Si4C3Ge [Amm2]
functional: DFT (PBEsol)
density of states within about 0.4 eV of the Fermi energy: 0.104 states/eV per atom

CoCuNi(100) surface [Imm2], 6.2 Å film
functional: DFT (PBEsol)
E_vac − E_F: 4.56 eV

Heusler MnNi2Ge [Fm-3m], (110) surface, 6.1 Å film
functional: DFT (PBEsol)
E_vac − E_F: 4.67 eV

ordered In0.8Ga0.2As [Cm], neutral missing In atom (VIn) (site 2 of 4), 30-atom cell, from the pure elements
functional: PET-OMat-S (machine-learned potential)
E_f: 2.96 eV

ordered In0.25Ga0.75As [Amm2]
functional: r2SCAN meta-GGA
theoretical largest E_g near the Fermi energy: 0.395 eV
theoretical E_LUMO − E_HOMO: 0.395 eV
expt.: In0.25Ga0.75As (alloy, F-43m): band gap = 1.18 eV (film, strained on GaAs, optical measurement)

ordered AlAs0.75Sb0.25 [Amm2]
functional: SevenNet-0 (machine-learned potential)
formation energy: -0.40 eV per atom

CrN3Ti2(110) surface [I4/mmm], 6.3 Å film
functional: DFT-LDA
remark: doubtful: it includes the strain energy of another functional's geometry
surface energy: 1.75 J/m2

magnesium oxide(001) surface, 10.5 Å film
functional: HSE03
electron affinity (EA): 1.46 eV
expt.: MgO (Fm-3m): electron affinity = 1 eV